Calculated properties

wurtzite-structure AlN containing 16.7 at.% calcium and 16.7 at.% hafnium relative to total cations, (0001) film at +2% biaxial strain, one quasi-random Al32Ca8Hf8N48 cell, lowest unconstrained path found for polarization reversal in 48 formula units / HSE06 on r2SCAN+rVV10 geometries / calculated band gap E_g (at the transition state) 3.25 eV
antipolar orthorhombic (Pbca) ZrO2 with uncompensated vacancies on 1.56% of the O sites, clamped to the polar phase's (111) plane at 0% biaxial strain, in its own lowest orientation, Zr32O63 cell / HSE06 on r2SCAN+rVV10 geometries (remark: not checked against measurements) / calculated band gap E_g (counting any defect levels) 2.29 eV